With RPBE, we obtain for the (100) surface of GeSi7 (P-43m) (remark: on (100), nearest to Si) a RPBE activation energy for H2 dissociation from the gas phase of 0.238 eV and a transition-state energy E_TS for dissociative adsorption of H2 with the RPBE functional of 0.24 eV. Calculations on hexagonal Ba2CuZn(0001) (P63/mmc, #194) with RPBE (remark: on (0001), next to Ba) yield a RPBE activation energy for H2 dissociation from the gas phase of 0.385 eV and a transition-state energy E_TS for dissociative adsorption of H2 with the RPBE functional of 0.38 eV.